Calculated properties

SnGe3Si2N8 (space group C2) / mBJ (remark: doubtful) / hole effective mass m_h* harmonically averaged over directions: 1.570 mₑ
FeMnCdPb (space group No. 99), external pressure of 3 GPa / DFT-PBEsol / volume change: -3.364 %
WMoTe4 (space group P-6m2) / WC (remark: doubtful) / hole effective mass m_h* harmonically averaged over directions: 1.274 mₑ
orthorhombic tridymite (SiO2) (space group No. 20), +2.4% axial strain in the [100] direction / DFT (LDA) / strain energy E_s: 1.464 meV/atom / applied uniaxial stress (σ > 0 for tension): 1.478 GPa
HgGeSe2 (space group Pmn21) / DFT-HSE06 (remark: doubtful) / calculated E_gap: 1.1 eV
FeCoB2 (space group Pmn21) / SevenNet-l3i5 (machine-learned potential) / formation enthalpy: -0.4 eV per atom
CaTiO3 (space group No. 38) / HSE06+D3(BJ)-ATM / calculated E_gap: 3.8 eV [observed: CaTiO3 (perovskite, Pnma): band gap = 3.56 eV]
CoPt3Ge2Si2 (space group No. 6) / DFT-PBEsol / volumetric mass density: 11.99 g/cm3 / average nearest-neighbour interatomic distance: 2.397 Å / lattice parameter a: 5.512 Å / b-axis lattice constant: 3.552 Å / c: 5.979 Å / β (conventional cell): 90.63 °